1. monoclinic InGaZnO4 (No. 10), Ga on the Zn site complexed with the O self-interstitial (Ga_Zn–O_i), Ga and Zn ordered in rows, charge -1, on the O site with 2 Ga at 1.89 to 1.90 Å and 2 Zn at 1.99 to 2.34 Å, atom: Ga with 6 O at 1.82 to 2.30 Å, part of the defect: PBEsol ΔSCF on r2SCAN geometries (remark: such values missed their lab check, which had only other elements) Ga 2p core-level shift (CLS) referenced to the ideal bulk crystal -1.07 eV